First-principles data

Ti_Sc substitutional defect at the Σ3 (112)[1-10] symmetric tilt GB in Al3Sc (L1_2), one solute per 1.64 nm² of GB, occupying the most loosely packed Sc site; r²SCAN (remark: not checked against measurements); E_seg relative to a substitutional site in bulk Al3Sc (negative if bound) 0.10 eV
Cu substituting for Al at the coincidence interface of Al3Sc(111) with N-terminated TiN(111), one solute atom per 0.87 nm², matched at 1:4 surface cells, rotated by 0°, TiN strained by -3.4% and -3.4%; r²SCAN (remark: not checked against measurements; an idealized interface, with no sites tried inside the TiN); E_seg at the most stable segregation site, relative to a substitutional site in bulk Al3Sc (negative if bound) 0.08 eV
Mn-for-Sc substitution at the coincidence-site-lattice interface of Al3Sc(111) with O-terminated α-quartz SiO2(0001), substituting on the most open Sc site, one solute atom per 0.87 nm², matched at 3:4 surface cells, rotated by 30°, SiO2 strained by 1.7% and 1.7%; r²SCAN (remark: not checked against measurements; an idealized interface, with no sites tried inside the SiO2; the partner has distorted; a lower structure may exist); E_seg relative to a substitutional site in bulk Al3Sc (negative if bound) -0.34 eV
substitutional Cl on the Sc site at the Al3Sc(111)/Ru(0001) coincidence interface, Sc-site substitution 1.2 Å from the interfacial plane, one impurity atom per 0.87 nm², supercell of 3:13 surface unit cells, 16.1° in-plane rotation, 2.7% and 2.7% strain applied to Ru; r²SCAN (remark: not checked against measurements; an idealized interface, with no sites tried inside the Ru); E_seg relative to a substitutional site in bulk Al3Sc (negative if bound) -1.28 eV
P substituting for Sc at the coincidence interface of Al3Sc(111) with N-terminated WC-type TaN(0001), substituting on the most open Sc site, one solute atom per 0.87 nm², matched at 1:4 surface cells, rotated by 0°, TaN strained by -1.6% and -1.6%; r²SCAN (remark: not checked against measurements; an idealized interface, with no sites tried inside the TaN); E_seg relative to a substitutional site in bulk Al3Sc (negative if bound) -0.70 eV